Calculated properties

r²SCAN+rVV10 gives Cs4Sb2S5 (space group #5) a net spin moment of 0.00 Bohr magnetons per atom.
DFT-PBEsol predicts that ZrVSb (space group #139) has a volume per atom of 19.0 Å³ per atom.
the RPA on formation and cohesion (on PBEsol's orbitals) gives SrPdGe3 (space group I4mm) a RPA cohesive energy of 3.75 eV/atom and a RPA formation energy of -0.54 eV/atom.
HSEsol gives SrAgP (space group P63/mmc) a theoretical minimum direct band gap of 0.66 eV and a volumetric mass density of 5.52 g/cm^3.